{"compound": "Er2LiPd6", "space_group": "Fm-3m", "method": "r2SCAN meta-GGA", "V/N [Å3/atom]": 16.3}
{"compound": "Be4O13S3", "space_group": "F-43c", "method": "r2SCAN+rVV10", "magnetic moment [Bohr magnetons per atom]": 0.00}
{"compound": "S3SnZn", "space_group": "R3m", "method": "r2SCAN+rVV10", "magnetic moment [Bohr magnetons per atom]": 0.00}
{"compound": "BrFHg4", "space_group": "I4mm", "method": "HSE06 hybrid DFT", "calculated E_gap [eV]": 0.79}
{"compound": "NaBiO2", "space_group": "C2/c", "method": "r2SCAN meta-GGA", "calculated direct band gap [eV]": 1.53}
{"compound": "InNbTi", "space_group": "P6_3/mmc", "method": "r2SCAN meta-GGA", "magnetic moment [Bohr magnetons per atom]": 0.00}
{"compound": "Cl2O3Sb2Zn", "space_group": "Pnma", "method": "r2SCAN, of the electrons alone, at long wavelengths", "refractive index n": 1.997, "birefringence": 0.055}
{"compound": "NaPZn", "space_group": "P4/nmm", "method": "DD-RSH-CAM with spin-orbit coupling", "calculated E_gap [eV]": 2.14}